Simulation summary

## monoclinic Au2HgSnSeTe3 (space group Cm)
GGA-PBEsol results
a: 8.964 angstrom
b: 8.964 angstrom
cell parameter along the c axis: 7.616 angstrom
ρ_calc: 7.843 g cm⁻³
average distance from each atom to its closest neighbor: 2.643 angstrom
lattice angle β of the conventional cell: 125.6 degrees

## trigonal RbKPdC2 (space group P3m1)
HSE results
a: 5.296 angstrom
cell parameter along the c axis: 5.278 angstrom
ρ_calc: 3.304 g cm⁻³
average distance from each atom to its closest neighbor: 2.145 angstrom

## Mo2Cr3Fe (space group R-3m), at 8 GPa
r²SCAN results
a: 4.651 angstrom
cell parameter along the c axis: 11.77 angstrom
ρ_calc: 9.117 g cm⁻³
average distance from each atom to its closest neighbor: 2.470 angstrom
shortest Cr nearest-neighbour distance: 2.326 angstrom
maximum distance from Cr to its first-shell neighbors: 2.378 angstrom

## rhombohedral CaGeIn4O8 (space group R3m)
GGA-PBEsol results
a: 6.665 angstrom
cell parameter along the c axis: 15.05 angstrom
ρ_calc: 6.021 g cm⁻³
average distance from each atom to its closest neighbor: 2.053 angstrom

## Lu2AsBi (space group R-3m), +1.2% biaxial strain in the (0001) plane
r²SCAN results
a: 4.219 angstrom
cell parameter along the c axis: 20.61 angstrom
ρ_calc: 9.938 g cm⁻³
average distance from each atom to its closest neighbor: 2.938 angstrom
shortest As nearest-neighbour distance: 2.892 angstrom
maximum distance from As to its first-shell neighbors: 2.892 angstrom

## CsKBe2Br6 (space group Cm)
r²SCAN results
a: 14.14 angstrom
b: 7.420 angstrom
cell parameter along the c axis: 6.168 angstrom
ρ_calc: 3.435 g cm⁻³
average distance from each atom to its closest neighbor: 2.430 angstrom
lattice angle β of the conventional cell: 90.32 degrees

## CdSn2ZnTe4 (space group C2/m)
r²SCAN results
a: 14.34 angstrom
b: 4.340 angstrom
cell parameter along the c axis: 7.537 angstrom
ρ_calc: 6.660 g cm⁻³
average distance from each atom to its closest neighbor: 2.994 angstrom
lattice angle β of the conventional cell: 100.3 degrees

## Rb3K3TeS2Se3 (space group R3), +1.5% uniaxial strain along [1-100]
HSE results
a: 9.283 angstrom
cell parameter along the c axis: 18.52 angstrom
ρ_calc: 2.925 g cm⁻³
average distance from each atom to its closest neighbor: 2.875 angstrom
shortest Rb nearest-neighbour distance: 3.513 angstrom
maximum distance from Rb to its first-shell neighbors: 4.504 angstrom

## monoclinic KSeO2F (potassium fluoroselenite) (space group P21/m)
HSE results
a: 4.535 angstrom
b: 6.110 angstrom
cell parameter along the c axis: 7.380 angstrom
ρ_calc: 2.893 g cm⁻³
average distance from each atom to its closest neighbor: 1.925 angstrom
lattice angle β of the conventional cell: 108.4 degrees

## orthorhombic Sb2Te3 (antimony tritelluride) (space group Fdd2)
HSE results
a: 13.44 angstrom
b: 13.52 angstrom
cell parameter along the c axis: 7.775 angstrom
ρ_calc: 5.888 g cm⁻³
average distance from each atom to its closest neighbor: 2.902 angstrom
experiment: Sb2Te3 (R-3m): density 6.29 g/cm³ (solid at its melting point)

## hexagonal Y2CN2O2 (space group P63/mmc), ε_[0001] = +0.75%, uniaxial
r²SCAN results
a: 3.699 angstrom
cell parameter along the c axis: 16.49 angstrom
ρ_calc: 4.247 g cm⁻³
average distance from each atom to its closest neighbor: 1.796 angstrom
shortest O nearest-neighbour distance: 2.222 angstrom
maximum distance from O to its first-shell neighbors: 2.313 angstrom

## monoclinic ZrPt3S3Se5 (space group Pm)
r2SCAN+D3(BJ) results
a: 6.227 angstrom
b: 3.665 angstrom
cell parameter along the c axis: 11.42 angstrom
ρ_calc: 7.439 g cm⁻³
average distance from each atom to its closest neighbor: 2.460 angstrom
lattice angle β of the conventional cell: 91.45 degrees

## Ba2Mn2FeCoP4 (space group C222)
r²SCAN results
a: 5.397 angstrom
b: 12.35 angstrom
cell parameter along the c axis: 5.398 angstrom
ρ_calc: 5.755 g cm⁻³
average distance from each atom to its closest neighbor: 2.425 angstrom
shortest Co nearest-neighbour distance: 2.209 angstrom

## GaVO4 (space group I-4), at 2 GPa
HSE results
remark: doubtful: two programs disagree under PBEsol
a: 5.083 angstrom
cell parameter along the c axis: 8.028 angstrom

## Ti2W (space group C2/m)
GGA-PBEsol results
a: 10.05 angstrom
b: 3.144 angstrom
cell parameter along the c axis: 6.527 angstrom
ρ_calc: 9.588 g cm⁻³
average distance from each atom to its closest neighbor: 2.675 angstrom
lattice angle β of the conventional cell: 110.1 degrees

## rhombohedral Ga3AlPAs3 (space group R3m), under an applied pressure of 4 GPa
HSE results
a: 3.917 angstrom
cell parameter along the c axis: 38.40 angstrom
ρ_calc: 4.801 g cm⁻³
average distance from each atom to its closest neighbor: 2.385 angstrom
shortest As nearest-neighbour distance: 2.406 angstrom
maximum distance from As to its first-shell neighbors: 2.423 angstrom